Computed values

[HSE06] Ti₆Ga₂C [P4/mmm]: elastic constant C33 = 216.2 GPa, elastic constant C44 = 89.75 GPa, ν (Hill average) = 0.249, longitudinal wave velocity of the polycrystalline aggregate = 6.998 km s⁻¹, transverse elastic wave velocity in the polycrystal = 4.043 km s⁻¹, Debye temperature from elastic constants = 541.8 K
[r²SCAN] MgSiAsP [I2₁2₁2₁]: B0 = 73 GPa
[PBEsol] Bi4Al3N7 [R3m] (remark: doubtful): E_form = 0.12 eV/atom
[PBEsol] BaSr4N2Se2 [C2/m], on the lattice of BaSr4N2S2: calculated direct band gap = 0.907 eV
[PBEsol] InGaSb₂ [Cm]: minimum optical phonon frequency ω_min at the Γ point (imaginary modes negative) = 27.87 cm-1
[r²SCAN] ScInN₂ [P4/nmm]: calculated direct band gap = 1.015 eV
[r²SCAN] BaAu2 [P6/mmm] (remark: without LO-TO splitting): ω_max(Γ) = 105 cm-1
[PET-OMAD-S (machine-learned potential)] Mg₆SeSTe₄ [C2/m]: minimum optical phonon frequency ω_min at the Γ point (imaginary modes negative) = 44.04 cm-1
[SevenNet-0 (machine-learned potential)] YCu₄Zn₂ [I4/mmm], biaxially strained by +2.25% in the (001) plane: strain energy per atom = 7.641 meV/atom, mean in-plane stress σ∥ (positive = tensile) = 3.495 GPa
[PBEsol] KNaCu₂Se₂ [P3̄m1]: minimum optical phonon frequency ω_min at the Γ point (imaginary modes negative) = 46.62 cm-1
[r2SCAN+D4] AgBrCl [P2₁/m]: density of states N(E) averaged over approximately EF ± 0.2 eV = 0.726 states/eV per atom
[HSE06] CaLaPS [R3m]: mean atomic volume = 25.8 Å³/atom
[PBEsol] Mg₂Si₂PSbAs₂ [C2], biaxially strained by +1.5% in the (001) plane: minimum optical phonon frequency ω_min at the Γ point (imaginary modes negative) = 68.64 cm-1
[PBEsol] KAgCdS2 [P2/c]: mean atomic volume = 25.5 Å³/atom
[DSH] Bi2STeCl2 [P3m1], +1% uniaxial strain along [0001]: calculated direct band gap = 1.946 eV
[PBEsol+D3] Mg₂Ga [P6̄2m], lattice fixed to that of Mg₂Si (remark: doubtful): density of states N(E) averaged over approximately EF ± 0.2 eV = 0.509 states/eV per atom